crystal	space group	case	functional	remark	result
(110)-oriented silicon terminated with one hydrogen per topmost surface atom	-	reaction Si-H* + SiMe3(NMe2) → Si-SiMe3* + HNMe2 (SiMe3(NMe2) = (dimethylamino)trimethylsilane), 1.25 nm² cell, gas at 10 Pa	transition-state theory on r2SCAN+rVV10	this method missed its lab check on sticking probabilities; a higher saddle may lie on the way; the saddle covers only part of the step	log10 of the net rate per site in s⁻¹, ignoring competing reactions (150 °C) -19.8; log10 of the net rate per site in s⁻¹, ignoring competing reactions (250 °C) -16.5; log10 of the net rate per site in s⁻¹, ignoring competing reactions (350 °C) -14.3; log10 of the net rate per site in s⁻¹, ignoring competing reactions (450 °C) -12.7
transition state in the aqueous cleavage of the Si-Si bond of Si(SiH3)(OH)2-SiH3 (a cluster model of silicon) by H3PO4	-	3 further explicit waters, etchant at 1 mol/L, direct path with no adduct; at this point: Si-O forms, Si-Si breaks and 3 H transfers	ωB97M-V/SMD//B3LYP-D4	-	Si-Si Wiberg bond order (bond to the leaving group) 0.10; intrinsic atomic orbital charge on the central Si 1.49 e; intrinsic atomic orbital charge on the leaving Si -0.28 e; Si-O Wiberg bond order (forming bond) 0.67
one K atom on free-standing monolayer 1H-MoS2 with a vacancy of one Mo and all its six S neighbours	-	-	rev-vdW-DF2 on r2SCAN+rVV10 geometries	the same calculation in r2SCAN+rVV10 missed its lab check; the empty opening is metastable	binding energy (at its deepest site, against the free atom, positive if bound) 3.28 eV; energy relative to the free atom (at the transition state for passing through) -1.91 eV; energy relative to an adatom on the pristine sheet (at its deepest site) -1.67 eV; energy relative to an adatom on the pristine sheet (at the transition state for passing through) -0.29 eV
amorphous SiO2 with 4.1 OH per nm²	-	H2O adsorbed on a full inhibitor layer of benzotriazole (bound by benzotriazole + OH* → C6H4N3* + H2O; 2.1 per nm²), 1.45 nm² cell	optB88-vdW//r2SCAN+rVV10	r2SCAN+rVV10 missed its lab check on layers' densities and losses; one patch of a glass that a learned potential made; the slab has a lower form	molecular adsorption energy (negative if bound) -0.69 eV
an isolated pair of neutral B and Sb atoms	-	lowest electronic state found, relative to the separate atoms	scalar-relativistic CCSD(T)	not checked against measurements	interaction energy (0.9 Å apart) 74.22 eV; interaction energy (1 Å apart) 47.94 eV; interaction energy (1.1 Å apart) 31.07 eV; interaction energy (1.2 Å apart) 19.73 eV; interaction energy (1.3 Å apart) 11.93 eV; interaction energy (1.4 Å apart) 6.575 eV
NaAlGe	P4/nmm, tetragonal	r2SCAN structure	LAK	-	product ρλ of resistivity and mean free path (constant mean free path, along a) 64.3 ×10⁻¹⁶ Ω m²; product ρλ of resistivity and mean free path (constant mean free path, along c) 862 ×10⁻¹⁶ Ω m²; product ρλ of resistivity and mean free path (constant mean free path, from the conductivity's mean over directions) 93.0 ×10⁻¹⁶ Ω m²
the gas-phase reaction Cu(tfac)2 → Cu(tfac) + tfac	-	tfac: trifluoroacetylacetonato	a collision-limit estimate on r2SCAN-D4//PBE0-D3(BJ)	not checked against measurements	log10 of an upper bound on the high-pressure rate constant in s⁻¹ (200 °C) -16.3; log10 of an upper bound on the high-pressure rate constant in s⁻¹ (300 °C) -9.8; log10 of an upper bound on the high-pressure rate constant in s⁻¹ (400 °C) -5.2
gaseous AlCpH	-	name: (cyclopentadienyl)hydridoaluminium	ωB97X-D3(BJ)	-	zero-point energy 2.445 eV